Computed values

HfNb3C2N2 (P3m1, trigonal) by MACE-MPA-0 (machine-learned potential) => bulk modulus 251 GPa
GaBP2 (P-4m2, tetragonal) by optPBE-vdW => electron effective mass 0.26 m_e
RbLiMgS2 (I-4m2, tetragonal), keeping the KLiMgS2 lattice by HSE06 => computed smallest direct gap 4.681 eV
HgWN2 (P6_3/mmc, hexagonal) by PET-OMAD-S (machine-learned potential) => volume 13.2 Å³/atom
NaLiH4O2BrI (Pm, monoclinic) by r2SCAN (remark: doubtful: the cell and its end members may not have kept one structure) => energy of mixing from Li2H4O2BrI and Na2H4O2BrI in the Pmm2 structure -1.021 meV/atom
Zr2AgAuZn2 (P-6m2, hexagonal), under 2.5 GPa pressure by HSE06 (remark: without LO-TO splitting) => highest zone-center phonon 240 cm-1
NiPdP (P-62m, hexagonal) by optB86b-vdW (remark: doubtful: it includes the strain energy of another functional's geometry) => formation energy -0.30 eV/atom
In7Sn3 (C2/m, monoclinic) by SevenNet-0 (machine-learned potential) (remark: doubtful: it relaxed to a cell whose proportions differ from the given one's by over 8%) => bulk modulus 33 GPa
Ba2SrW2O9 (R-3m, rhombohedral) by PBEsol => bulk modulus 114 GPa
Ba2ZnCuAl6 (R-3m, rhombohedral) by PBEsol => bulk modulus 52 GPa
TiCr5 (C2/m, monoclinic), keeping the TiV5 lattice by LDA => density of states within about 0.2 eV of the Fermi level 0.848 states/eV per atom
ZrPt2Cu (I4/mmm, tetragonal), keeping the TiPt2Cu lattice by LDA => computed band gap 0.00 eV